Calculated properties

PdCu8 (I4/mmm)
functional: r2SCAN
ρλ along the worst axis: 11.2 ×10⁻¹⁶ Ω m²

La2Pd4Si3Sn (P-4m2)
functional: r2SCAN
ρλ along the worst axis: 24.4 ×10⁻¹⁶ Ω m²

MgCoRh2C (P4/mmm)
functional: r2SCAN
ρλ along the worst axis: 30.2 ×10⁻¹⁶ Ω m²

AgAu4La2Si3 (P-4m2)
functional: r2SCAN
ρλ along the worst axis: 25.6 ×10⁻¹⁶ Ω m²